DFT results

isolated Ta adatom at the B-type step (triangular microfacet) on Hf(0001)
functional: transition-state theory on r2SCAN+rVV10 with PBEsol's prefactor
remark: this method missed its lab check on barriers; the adatom is metastable, as it's lower once it enters or rearranges the surface; the slab's magnetism may be an artefact; the prefactor is assumed, and may be tenfold off
step-down rate per path via exchange with a step-edge atom at 25 °C: 4.3e+09 s⁻¹
step-down rate per path via exchange with a step-edge atom at 100 °C: 1.4e+10 s⁻¹
step-down rate per path via exchange with a step-edge atom at 250 °C: 5e+10 s⁻¹